DFT results

| Formula | Symmetry | Case | Theory | Result | experimental value |
|---|---|---|---|---|---|
| ScIn2N3 | #164 | -0.75% biaxial strain in the (0001) plane | PBEsol0 | theoretical energy gap 2.89 eV | - |
| zincblende GaSb | #216 | - | DFT-r2SCAN | Poisson's ratio (Voigt–Reuss–Hill average) 0.238; empirical-model Hv 5.128 GPa; polycrystalline longitudinal sound velocity 4.231 km/s; S-wave velocity of the polycrystalline material 2.482 km/s; θ_D from elastic constants 267.2 K | Poisson's ratio = 0.3 (sphalerite), microindentation hardness = 4.48 GPa, longitudinal speed of sound = 4.3 km/s, transverse speed of sound = 2.52 km/s, Debye temperature = 265 K |